- Si2Ge3C (space group P3m1): MACE-MPA-0 (machine-learned potential) compression modulus 89 GPa
- MoCo4Ga3 (space group P4/mmm): PET-OMat-S (machine-learned potential) compression modulus 190 GPa
- TiAg3 (space group I4/mmm): CHGNet 0.3.0 (machine-learned potential) compression modulus 117 GPa
- La4Au3Ag (space group Pmm2): DFT (r2SCAN) compression modulus 65 GPa